{"formula": "Ge vacancy near the SiO₂/Si₀.₅Ge₀.₅(001) interface (Si₀.₅Ge₀.₅ strained to Si)", "case": "3.7 Å into Si₀.₅Ge₀.₅ from interface 1, local environment 1 Ge + 3 Si", "xc": "r2SCAN meta-GGA", "remark": "one site in one model; the same calculation in HSE06 missed its lab check", "thermodynamic charge-state transition energy (0/-1) from the valence band top of Si₀.₅Ge₀.₅ [eV]": 0.29}